Computed values

NbLiO$_{3}$ (R3c, #161), LiNbO3-type structure, in tension along [0001], other stresses relaxed
functional: r²SCAN
remark: past the first instability in r2SCAN
minimum Li–O distance at maximum stress among atoms that are neighbors in the unstrained crystal: 1.98 Å
maximum Li–O bond length at peak stress (bonds as defined in the unstrained crystal): 2.57 Å
minimum Nb–O distance at maximum stress among atoms that are neighbors in the unstrained crystal: 1.84 Å
maximum Nb–O bond length at peak stress (bonds as defined in the unstrained crystal): 2.44 Å